ωB97M-V//r²SCAN+rVV10 run on Si₂H₆ adsorbed on hydroxylated m-ZrO₂(1̄11), 4.5 bridging OH nm⁻², non-dissociative adsorption, θ = 0.75 nm⁻² (remark: not checked against measurements; a bond of the surface opens) finished: E_ads (negative for stable adsorption) = -0.85 eV
vdW-DF2 run on COS on an otherwise clean Ru(0001) surface, non-dissociative adsorption, θ = 0.99 nm⁻² (remark: the same calculation in r2SCAN+rVV10 missed its lab check; at best metastable, as a reacted form is lower in r2SCAN+rVV10) finished: E_ads (negative for stable adsorption) = -0.34 eV
HSE06-D3//r²SCAN+rVV10 run on RuCp2 adsorbed on amorphous SiO2 with 4.1 Si-CH3 per nm², non-dissociative adsorption, θ = 0.69 nm⁻² (remark: not checked against measurements; one small patch, and a learned potential made the glass) finished: E_ads (negative for stable adsorption) = -0.59 eV
rev-vdW-DF2 run on aniline adsorbed on bare Ti(0001), coverage 0.84 per nm², intact (remark: the same calculation in r2SCAN+rVV10 missed its lab check; the program warned about an electronic state) finished: E_ads (negative for stable adsorption) = -4.15 eV
r²SCAN+rVV10 run on adsorbed HCOOH on amorphous Al₂O₃ at an OH coverage of 7.2 groups per nm², non-dissociative adsorption, θ = 0.90 nm⁻² (remark: not checked against measurements; one small patch, and a learned potential made the glass; the surface is metastable, as it has a lower form; at best metastable, as a reacted form is lower in r2SCAN+rVV10) finished: E_ads (negative for stable adsorption) = -1.29 eV
RPBE//rev-vdW-DF2 run on Ru(EtCp)2 adsorbed on Ru/Si-terminated CsCl-type RuSi(110) (remark: the same calculation in rev-vdW-DF2 missed its lab check) finished: adsorption energy (negative values indicate binding) = 0.54 eV, E_f [reference phases: Ru(s), CH₄(g), H₂(g)] = 16.53 eV
vdW-DF2 run on O₃ on an otherwise clean Co(0001) surface, non-dissociative adsorption, θ = 1.19 nm⁻² (remark: the same calculation in r2SCAN+rVV10 missed its lab check; at best metastable, as a reacted form is lower in r2SCAN+rVV10) finished: E_ads (negative for stable adsorption) = -2.70 eV
RPA@PBEsol//r²SCAN+rVV10 run on Mo(CO)₆ on F-terminated monoclinic HfO₂(1̄11), 18.3 F per nm², non-dissociative adsorption, θ = 0.76 nm⁻² (remark: not checked against measurements; the surface is metastable, as it has a lower form; a bond of the surface opens) finished: E_ads (negative for stable adsorption) = -0.63 eV
RPBE//rev-vdW-DF2 run on WOBr3 adsorbed on W(110) (remark: the same calculation in rev-vdW-DF2 missed its lab check; a bond is so stretched that an adsorbate may be little more than its pieces; some starts fell apart, so it may be short-lived) finished: adsorption energy (negative values indicate binding) = -3.40 eV, energy of formation from W(s), HBr(g), H₂O(g) and H₂(g) = -4.03 eV
RPBE//rev-vdW-DF2 run on C₂H₄ on the (111) surface of molybdenum (remark: the same calculation in rev-vdW-DF2 missed its lab check) finished: adsorption energy (negative values indicate binding) = -0.80 eV, E_f (vs. CH₄(g), H₂(g)) = 1.63 eV
optB88-vdW//rev-vdW-DF2 run on Al(hfac)(CH3)2 adsorbed on Cu(111), hfac: hexafluoroacetylacetonate (remark: the same calculation in rev-vdW-DF2 missed its lab check) finished: adsorption energy (negative values indicate binding) = -0.82 eV, ΔE_form, energy zero set by solid Al and CH₄, H₂O, HF and H₂ gases = 7.84 eV
optB88-vdW//rev-vdW-DF2 run on Si₂H₆ adsorbed on the Ni/Si-terminated (111) surface of NiSi at an acetylacetonate precoverage of 1.9 nm⁻², 1.54 nm² cell, acac: acetylacetonate (remark: the same calculation in rev-vdW-DF2 missed its lab check on clean surfaces) finished: adsorption energy (negative values indicate binding) = -0.59 eV
RPBE-D3//r²SCAN+rVV10 run on Cl2 adsorbed on a free sheet of graphene, coverage 0.77 per nm², intact (remark: not checked against measurements) finished: E_ads (negative for stable adsorption) = -0.20 eV
CCSD(T)-corrected RPA+rSE//r²SCAN+rVV10 run on SiMe3Cl adsorbed on Si(111), with one H on each top Si atom, non-dissociative adsorption, θ = 0.87 nm⁻² (remark: not checked against measurements) finished: E_ads (negative for stable adsorption) = -0.27 eV
RPBE//rev-vdW-DF2 run on cyclo[C(CH₂CH₃)(SiI₃)CHCHCHCH](ads) on CoSi₂(111), Si-terminated (remark: the same calculation in rev-vdW-DF2 missed its lab check) finished: adsorption energy (negative values indicate binding) = 0.33 eV, E_f (vs. CH₄(g), SiH₄(g), HI(g), H₂(g)) = 6.90 eV
rev-vdW-DF2 run on BMe3 adsorbed on bare Rh(111), non-dissociative adsorption, θ = 1.01 nm⁻² (remark: the same calculation in r2SCAN+rVV10 missed its lab check) finished: E_ads (negative for stable adsorption) = -0.76 eV
rev-vdW-DF2 run on MoOCl adsorbed on Mo/Si-terminated tetragonal MoSi2(110) (remark: this method missed its lab check) finished: adsorption energy (negative values indicate binding) = -5.46 eV, energy of formation from Mo(s), HCl(g), H₂O(g) and H₂(g) = -2.01 eV
optB88-vdW//rev-vdW-DF2 run on Cl atom adsorbed on the Si-terminated Mo₃Si(110) surface (remark: the same calculation in rev-vdW-DF2 missed its lab check) finished: adsorption energy (negative values indicate binding) = -3.31 eV, E_f (vs. HCl(g), H₂(g)) = -1.11 eV
HSE06-D3//r²SCAN+rVV10 run on atomic F adsorbed on bare Ge(111), with adatoms and rest atoms (2×2), adsorbate density 0.60 nm^-2 (remark: the same calculation in r2SCAN+rVV10 missed its lab check; the gap nearly closes, so it's sensitive to the cell and method) finished: E_ads (negative for stable adsorption) = -4.31 eV, adsorption energy E_ads, with ½ E(F₂) as the adsorbate reference = -3.53 eV
RPBE//rev-vdW-DF2 run on SiCl3CH3 adsorbed on Co/Si-terminated CoSi(100) (remark: the same calculation in rev-vdW-DF2 missed its lab check; an adsorbed state has a lower form, perhaps behind a barrier) finished: adsorption energy (negative values indicate binding) = 0.19 eV, E_f (vs. CH₄(g), SiH₄(g), HCl(g), H₂(g)) = -1.77 eV
HSE06-D3//r²SCAN+rVV10 run on CF4 adsorbed on hydroxylated bixbyite Y2O3(111), with 3.1 bridging OH per nm², coverage 0.52 per nm², intact (remark: not checked against measurements) finished: E_ads (negative for stable adsorption) = -0.28 eV
HSE06-D3//r²SCAN+rVV10 run on AlMe2(OiPr) adsorbed on bare bixbyite In2O3(111), non-dissociative adsorption, θ = 0.56 nm⁻² (remark: not checked against measurements; counts from the monomer, though the vapour can be largely dimers; at best metastable, as a reacted form is lower in r2SCAN+rVV10) finished: E_ads (negative for stable adsorption) = -3.34 eV
r²SCAN+rVV10//rev-vdW-DF2 run on adsorbed O₂ on Si-terminated Mo₅Si₃(110) (remark: the same calculation in rev-vdW-DF2 missed its lab check; some starts fell apart, so it may be short-lived) finished: adsorption energy (negative values indicate binding) = -2.76 eV, E_f (vs. H₂O(g), H₂(g)) = 2.20 eV
r²SCAN+rVV10 run on CF₃COOH adsorbed on a-Si₂N₂O (1.7 NH₂ nm⁻², 3.4 OH nm⁻², 3.4 NH nm⁻²), non-dissociative adsorption, θ = 0.85 nm⁻² (remark: not checked against measurements; one small patch, and a learned potential made the glass; the surface is metastable, as it has a lower form; at best metastable, as a reacted form is lower in r2SCAN+rVV10) finished: E_ads (negative for stable adsorption) = -1.06 eV
ωB97M-V//r²SCAN+rVV10 run on RuO4 adsorbed on bare anatase TiO2(101), coverage 0.86 per nm², intact (remark: not checked against measurements) finished: E_ads (negative for stable adsorption) = -0.73 eV
RPBE//rev-vdW-DF2 run on Zn(C₂H₅)₂ on the (111) surface of iridium (remark: the same calculation in rev-vdW-DF2 missed its lab check; some starts fell apart, so it may be short-lived) finished: adsorption energy (negative values indicate binding) = -0.04 eV, E_f [reference phases: Zn(s), CH₄(g), H₂(g)] = 3.73 eV
vdW-DF2 run on NH₂ on TiN(111) terminated by a complete O layer in the following N positions, with H on one third of the O, non-dissociative adsorption, θ = 1.08 nm⁻² (remark: not checked against measurements; an idealized termination; at best metastable, as a reacted form is lower in r2SCAN+rVV10; a bond of the surface opens) finished: E_ads (negative for stable adsorption) = -2.62 eV
HSE06-D3//r²SCAN+rVV10 run on HfBr₄ on β-Si₃N₄(0001) (6.0 F/nm², 6.0 NH/nm²), non-dissociative adsorption, θ = 0.67 nm⁻² (remark: not checked against measurements) finished: E_ads (negative for stable adsorption) = -0.81 eV
RPBE//rev-vdW-DF2 run on CH₃CCH/ε-TaN(101̄1) (N-terminated surface) (remark: the same calculation in rev-vdW-DF2 missed its lab check) finished: adsorption energy (negative values indicate binding) = -2.45 eV, E_f (vs. CH₄(g), H₂(g)) = 2.52 eV
HSE06-D3//r²SCAN+rVV10 run on AlEt3 adsorbed on a free monolayer of h-BN, non-dissociative adsorption, θ = 0.74 nm⁻² (remark: not checked against measurements; counts from the monomer, though the vapour can be largely dimers) finished: E_ads (negative for stable adsorption) = -0.73 eV